Nb4Co3Ni3Al2 (space group Pm); PBEsol; cell volume per atom: 13.0 Å³ per atom
MgRh2PdB (space group P4/mmm), neutral antisite Rh on the Mg sublattice, 30-atom cell; r2SCAN; electronic DOS in a window of about ±0.4 eV centered on the Fermi energy: 0.724 states/eV per atom
PtNi3Al4 (space group I4/mmm), neutral Pt-site vacancy, 32-atom cell; HSE06; electronic DOS in a window of about ±0.4 eV centered on the Fermi energy: 0.314 states/eV per atom
Rb2LiCdF6 (space group Fm-3m), K on the Li site, 1 in 4; LDA (remark: doubtful: it includes the strain energy of another functional's geometry); ΔE_sub: 1.84 eV